In experiments on TiO2 (rutile, P42/mnm), the mean surface energy is 2.2 J/m² (anhydrous surface). With PET-OMat-S (machine-learned potential), we obtain for the (100) surface of TiO2(B) (C2/m) (11.7 Å film) a surface energy of 0.69 J/m2.
Calculations on the (110) surface of CuTlSe2 (I-42d) (8.3 Å film) with PBE+D3(BJ) (remark: doubtful: it includes the strain energy of another functional's geometry) yield a surface energy of 0.49 J/m2.
Calculations on a (001)-oriented B1 PbS surface (14.8 Å film) with TPSS (remark: doubtful: it includes the strain energy of another functional's geometry) yield a surface energy of 0.20 J/m2.
With r²SCAN, we obtain for a (001)-oriented KNa$_{2}$SbS$_{4}$ surface (I$\bar{4}$2m) (3.9 Å film) a surface energy of 0.22 J/m2.
Calculations on a (010)-oriented TiVO$_{4}$ surface (Cmmm) (9.8 Å film) with GGA-PBEsol yield a surface energy of 0.53 J/m2.
With r2SCAN+SOC, we obtain for the (010) surface of Sn2PbSi (P21/m) (8.9 Å film) (remark: doubtful: it includes the strain energy of another functional's geometry) a surface energy of 0.70 J/m2.
With rigid-ion Morse (force field), we obtain for a (100)-oriented rutile GeO$_{2}$ surface (6.7 Å film) a surface energy of 2.10 J/m2.
Calculations on a (100)-oriented NbReSi$_{4}$ surface (C2/m) (11.9 Å film) with GGA-PBE yield a surface energy of 1.94 J/m2.
Experiment gives Cr (bcc, Im-3m) a mean surface energy of 2.2 J/m². Calculations on the (111) surface of Cr (Im-3m) (8.9 Å film) with ADP (force field) yield a surface energy of 2.46 J/m2.
With GGA-PBE, we obtain for the (11-20) surface of CdMgSSe (R3m) (6.3 Å film) a surface energy of 0.42 J/m2.
With PET-MAD-S 1.6 (machine-learned potential), we obtain for a (100)-oriented CuH$_{2}$ surface (P4$_{2}$/mnm) (10.4 Å film) a surface energy of 0.30 J/m2.
With revPBE, we obtain for the (110) surface of rock-salt TiN (Fm-3m) (7.4 Å film) a surface energy of 2.65 J/m2.